Task: estimate the r2SCAN+rVV10 result for an antipolar Pbca HfO$_2$ (001) slab in vacuum (6 cation layers) (indexed on a 10.0 × 5.2 × 5.0 Å cell, bare, doped with 1 La for Hf and 1 interstitial H per 52 Å² cell, dopants in the middle layers) (remark: not checked against measurements; includes a rearrangement of a face).
Answer: energy of solution of hexagonal La$_2$O$_3$ with uptake of H$_2$O and formation of monoclinic HfO$_2$ 0.393 eV per La and magnitude of the doping-induced change in the vacuum-level step 0.96 eV